Computed values

Task: estimate the DFT (LDA) result for monoclinic ordered Na<sub>0.25</sub>Li<sub>0.75</sub>CN (Pm) (remark: doubtful: it includes the strain energy of another functional's geometry).
Answer: energy of mixing from LiCN and NaCN in the Pnma structure 3.956 meV/atom